TASK run on alpha-Cr2O3 finished: calculated energy band gap = 2.25 eV; vs experiment: band gap = 3.3 eV (mostly optical)
DFT (PBEsol) run on alpha-quartz-type BPO4, +2% biaxial strain in the (0001) plane finished: calculated energy band gap = 6.89 eV